Simulation summary

Formula	System	Functional	Remark	ΔE_ads relative to the clean surface (positive = weaker adsorption) [eV]
MoOCl4 adsorbed on Mo(110) precovered with 10.7 NH per nm²	1.12 nm² cell	rev-vdW-DF2	this method missed its lab check on clean surfaces; the layer rearranges into a higher form than its reference, and a lower one may exist; an adsorbed state may be short-lived; it may split as it lands	2.68
atomic H adsorbed on Ru(0001) precovered with 1.3 dmbd per nm²	1.59 nm² cell, dmbd: 2,3-dimethylbutadiene	r²SCAN+rVV10//rev-vdW-DF2	the same calculation in rev-vdW-DF2 missed its lab check on clean surfaces; the clean surface's cell may differ in width	0.05